DFT results

Compound  Symmetry  Case  Method  Remark  Result
α-cristobalite SiO2(101) with 4.9 single silanols per nm²  -  band of the Si-O stretch of O bonded to Hf and Si (mixed with the symmetric Hf-O stretch of O bonded to Hf and Si; the higher in wavenumber of 2 such; one mode per cell) at the reacting site after the step Hf-O-H* + SiH3(NiPr2) → Hf-O-SiH3* + HNiPr2 (earlier: HfCl4 binds at O-H and loses Cl as HCl, then H2O replaces the grafted group's Cl with OH, releasing HCl (three times)), 1.6 nm² cell  DFT-PBEsol  not checked against measurements; the product may have lower forms  out-of-plane IR intensity per cell 0.5 km/mol
HfO₂  Pca2₁  nearest-neighbor Ta_Hf–Sc_Hf pair, charge -1, spin 1/2, about C1 symmetry, nucleus: O with 1 Ta at 2.13 Å and 3 Hf at 2.13 to 2.24 Å, 2.13 Å from the atom with the most spin  DFT-HSE06  the electron may be partly the host's own  isotropic ¹⁷O HFCC 1.22 MHz; axial component of the ¹⁷O hyperfine tensor, (A∥ − A_iso)/2 -3.62 MHz; C_Q(¹⁷O) 0.93 MHz; asymmetry parameter η 0.74; Voronoi atomic spin population ρ 0.040 electrons; atomic p spin population ρ_p (PAW sphere) 0.007 electrons